DFT results

- CaC2S2O6F6 [R-3, #148]: r2SCAN+rVV10 energy separation ΔE to the next valence band 0.01 eV
- Bi2MnGaO6 [P1, #1]: HSE06 theoretical smallest direct gap 2.73 eV, theoretical fundamental gap including spin–orbit effects 2.47 eV
- BaPdAl2 [Cmcm]: r2SCAN intraband plasma frequency 3.82 eV, Fermi velocity vF (rms) 5.25 ×10⁵ m/s, ρ0 × λ 18.7 ×10⁻¹⁶ Ω m², minimum plasma frequency 2.85 eV, max. plasma freq. 4.24 eV, product of bulk resistivity and mean free path (ρ0λ) along the optimal axis 16.3 ×10⁻¹⁶ Ω m²
- Li3HoEr2Se6 [C2/m, #12]: r2SCAN nearest-neighbour bond length d(Er–Se) 2.83 Å, nearest-neighbour bond length d(Li–Se) 2.83 Å, nearest-neighbour bond length d(Ho–Se) 2.84 Å